DFT results

Task: estimate the ωB97M-V//ωB97X-D3(BJ) result for the gas-phase dissociative electron attachment e⁻ + Si(OMe)3(OiPr) → Si(OMe)2(OiPr)⁻ + OCH3 (remark: not checked against measurements).
Answer: thermochemical threshold energy at 0 K 3.79 eV

Task: estimate the ωB97M-V//ωB97X-D3(BJ) result for the gas-phase dissociative electron attachment e⁻ + InMe2Et → InMe2⁻ + C2H5 (remark: not checked against measurements).
Answer: thermochemical threshold energy at 0 K 1.26 eV

Task: estimate the PBE0-D3(BJ)//ωB97X-D3(BJ) result for dissociative electron attachment to gas-phase MoOCl₃ yielding O⁻ and MoCl₃ (remark: not checked against measurements).
Answer: thermochemical threshold energy at 0 K 4.46 eV

Q: What does r2SCAN-D4//ωB97X-D3(BJ) give for the gas-phase dissociative ionization e⁻ + Ge(SiCl3)Cl3 → GeCl3⁺ + SiCl3 + 2 e⁻ (remark: not checked against measurements)?
A: The thermochemical threshold energy at 0 K is 11.27 eV.

Q: What does PBE0-D3(BJ)//ωB97X-D3(BJ) give for electron-impact cracking of SnH₃(SiH₃) gas to SnH₂(SiH₃)⁺ + H + 2e⁻ (remark: not checked against measurements)?
A: The thermochemical threshold energy at 0 K is 10.22 eV.

Q: What does ωB97M-V//ωB97X-D3(BJ) give for the gas-phase dissociative ionization e⁻ + RuO2Cl2 → RuO2Cl + Cl⁺ + 2 e⁻ (remark: not checked against measurements)?
A: The thermochemical threshold energy at 0 K is 15.24 eV.

Task: estimate the ωB97M-V//ωB97X-D3(BJ) result for dissociative electron attachment to gas-phase HfCl₂(NH₂)₂ yielding Cl⁻ and HfCl(NH₂)₂ (remark: not checked against measurements).
Answer: thermochemical threshold energy at 0 K 1.82 eV

Q: What does r2SCAN-D4//ωB97X-D3(BJ) give for the gas-phase dissociative electron attachment e⁻ + SiCpF → SiF + Cp⁻ (remark: not checked against measurements)?
A: The thermochemical threshold energy at 0 K is 1.51 eV.

Task: estimate the ωB97M-V//ωB97X-D3(BJ) result for the gas-phase dissociative ionization e⁻ + InCl3(thf) → InCl3 + THF⁺ + 2 e⁻ (thf: tetrahydrofuran) (remark: not checked against measurements).
Answer: thermochemical threshold energy at 0 K 10.41 eV

Task: estimate the CCSD(T)//ωB97X-D3(BJ) result for the gas-phase dissociative ionization e⁻ + PCl2(SMe) → PCl(SMe)⁺ + Cl + 2 e⁻ (remark: not checked against measurements).
Answer: thermochemical threshold energy at 0 K 10.75 eV

Q: What does r2SCAN-D4//ωB97X-D3(BJ) give for the gas-phase ion-pair formation e⁻ + HfI(NMe2)2 → Hf(NMe2)2⁺ + I⁻ + e⁻ (remark: not checked against measurements)?
A: The thermochemical threshold energy at 0 K is 6.56 eV.

Q: What does CCSD(T)//ωB97X-D3(BJ) give for dissociative electron ionisation of an isolated BCl(NH₂)₂ molecule giving neutral B(NH₂)₂, Cl⁺ and 2 outgoing electrons (remark: not checked against measurements)?
A: The thermochemical threshold energy at 0 K is 18.19 eV.

Q: What does ωB97M-V//ωB97X-D3(BJ) give for the reaction AlCl(OH)₂(g) + e⁻ → AlCl(OH)⁻(g) + OH(g) (remark: not checked against measurements)?
A: The thermochemical threshold energy at 0 K is 3.46 eV.

Task: estimate the r2SCAN-D4//ωB97X-D3(BJ) result for the gas-phase dissociative ionization e⁻ + PbCl4 → PbCl3 + Cl⁺ + 2 e⁻ (remark: not checked against measurements).
Answer: thermochemical threshold energy at 0 K 15.46 eV

Task: estimate the ωB97M-V//ωB97X-D3(BJ) result for the gas-phase dissociative electron attachment e⁻ + PdOF → PdO + F⁻ (remark: not checked against measurements).
Answer: thermochemical threshold energy at 0 K 0.27 eV

Q: What does ωB97M-V//ωB97X-D3(BJ) give for the gas-phase dissociative ionization e⁻ + Hf(NMe2)2 → Hf(NMe2)⁺ + NMe2 + 2 e⁻ (remark: not checked against measurements)?
A: The thermochemical threshold energy at 0 K is 9.78 eV.